{"compound": "interstitial O near the SiO2/Si0.5Ge0.5(001) interface, with Si0.5Ge0.5 strained to match Si", "system": "Si0.5Ge0.5 side of interface 1, 0.1 Å in, coordinated by 2 Si when charged 0 and by 2 Si when charged -2", "method": "r2SCAN", "remark": "one site in one model; shallow levels aren't counted", "stable charge state q for EF anywhere in the Si0.5Ge0.5 band gap [e]": 0.00}